Computed values

r2SCAN predicts that a 2D sheet of aluminum chloride (+2% in-plane biaxial strain) has a lowest zone-center optical phonon frequency (negative if imaginary) of 110.2 cm-1. MACE-MPA-0 (machine-learned potential) gives Cu3Au3Sn2 [P-6m2] a lowest zone-center optical phonon frequency (negative if imaginary) of 28.55 cm-1. PBEsol predicts that ZrVN2 [P4/mmm] has a lowest zone-center optical phonon frequency (negative if imaginary) of 149.5 cm-1. PBE gives mercury sulfide [P3_221] a lowest zone-center optical phonon frequency (negative if imaginary) of 33.89 cm-1. LDA gives GeS2 [Ibam] (on the lattice of SiS2) (remark: doubtful: it relaxed to a cell whose proportions differ from the given one's by over 8%) a lowest zone-center optical phonon frequency (negative if imaginary) of 77.08 cm-1. PBEsol gives NiCuAl2 [P4/mmm] (biaxial ε∥ = +2.4%, (001) plane) a lowest zone-center optical phonon frequency (negative if imaginary) of 150.1 cm-1. PBEsol predicts that InAl2P2N [P3m1] has a lowest zone-center optical phonon frequency (negative if imaginary) of 55.84 cm-1. PET-MAD-S 1.6 (machine-learned potential) predicts that Hf2Nb3N5 [R-3m] has a lowest zone-center optical phonon frequency (negative if imaginary) of 78.35 cm-1. PBE gives 6H-zinc sulfide a lowest zone-center optical phonon frequency (negative if imaginary) of 37.11 cm-1. SevenNet-0 (machine-learned potential) predicts that Zr3Hg [Pm-3n] has a lowest zone-center optical phonon frequency (negative if imaginary) of 51.18 cm-1. PBE predicts that magnesium titanate [P4mm] has a lowest zone-center optical phonon frequency (negative if imaginary) of 103.2 cm-1. r2SCAN gives wurtzite CdS [P63mc] a lowest zone-center optical phonon frequency (negative if imaginary) of 42.25 cm-1. PBEsol predicts that CsRbPtCl6 [F-43m] (at 8 GPa) has a lowest zone-center optical phonon frequency (negative if imaginary) of 74.37 cm-1. r2SCAN predicts that MnFe2 [P-3m1] has a lowest zone-center optical phonon frequency (negative if imaginary) of 147.1 cm-1. SevenNet-0 (machine-learned potential) predicts that LaCu2InO4 [C2/m] (biaxial ε∥ = +1%, (001) plane) has a lowest zone-center optical phonon frequency (negative if imaginary) of 74.92 cm-1. PET-OMat-S (machine-learned potential) predicts that a 2D sheet of GeSc2Se2Te2 has a lowest zone-center optical phonon frequency (negative if imaginary) of 18.02 cm-1. PET-OMat-S (machine-learned potential) gives In8N5P3 [P3m1] a lowest zone-center optical phonon frequency (negative if imaginary) of 28.31 cm-1. PET-MAD-S 1.6 (machine-learned potential) gives RbWP2F [P4/mmm] a lowest zone-center optical phonon frequency (negative if imaginary) of -69.98 cm-1. Tersoff (force field) gives ordered Ge0.75Si0.25 [P-6m2] (uniaxial strain ε = +1% along [0001]) a lowest zone-center optical phonon frequency (negative if imaginary) of 77.02 cm-1. PBE predicts that Ga3AlSb2As2 [Cm] has a lowest zone-center optical phonon frequency (negative if imaginary) of 49.40 cm-1. PET-OMat-S (machine-learned potential) gives MgSn2SSe2 [P-3m1] a lowest zone-center optical phonon frequency (negative if imaginary) of 42.80 cm-1. r2SCAN gives wurtzite gallium antimonide (biaxial ε∥ = -1%, (0001) plane) a lowest zone-center optical phonon frequency (negative if imaginary) of 42.38 cm-1. PET-OMat-S (machine-learned potential) gives Fe3NiB2 [Cmcm] a lowest zone-center optical phonon frequency (negative if imaginary) of 129.7 cm-1. LDA predicts that zinc tin nitride [P2_1/c] has a lowest zone-center optical phonon frequency (negative if imaginary) of 75.51 cm-1. PBE gives ordered Cd0.2Hg0.8Te [I-4m2] a lowest zone-center optical phonon frequency (negative if imaginary) of 19.38 cm-1. PBE predicts that Pb2AlTaO6 [Fm-3m] (on the lattice of Ba2AlTaO6) has a lowest zone-center optical phonon frequency (negative if imaginary) of -50.39 cm-1. MACE-MPA-0+D3(BJ) (machine-learned potential) gives bismuth telluride [R-3m] a lowest zone-center optical phonon frequency (negative if imaginary) of 43.04 cm-1. PET-OMat-S (machine-learned potential) predicts that TiMn6Al3As3 [P-6m2] has a lowest zone-center optical phonon frequency (negative if imaginary) of 102.6 cm-1. PET-OMAD-S (machine-learned potential) predicts that LaAg3Si2 [P6/mmm] has a lowest zone-center optical phonon frequency (negative if imaginary) of 51.05 cm-1. AM05 gives collapsed tetragonal LaFe2As2 a lowest zone-center optical phonon frequency (negative if imaginary) of 127.4 cm-1. LDA predicts that TaNbC2 [P-6m2] (-2.4% biaxial strain in the (0001) plane) has a lowest zone-center optical phonon frequency (negative if imaginary) of 140.1 cm-1. PBEsol gives ordered ZnS0.5Te0.5 [P3m1] a lowest zone-center optical phonon frequency (negative if imaginary) of 47.48 cm-1.